| Compound | Theory | per-defect segregation energy [eV] |
|---|---|---|
| Cu Σ11(332) grain boundary with O at interstitial site 1 | r2SCAN (VASP, on a learned potential's structure, cutoff ev: 450, mesh ang: 32) | -1.00 |